Calculated properties

Within RPBE + harmonic transition-state theory on rescaled rev-vdW-DF2 geometries and vibrations, inward C diffusion at Ru(10-10) (1.4 C atoms/nm², from its most stable site up to 2.15 Å deep to that 2.15 to 4.3 Å deep) is found to have a log10 k (k in s⁻¹) at 200 °C of -8.8, a log10 k (k in s⁻¹) at 300 °C of -5.0 and a log10 k (k in s⁻¹) at 400 °C of -2.4.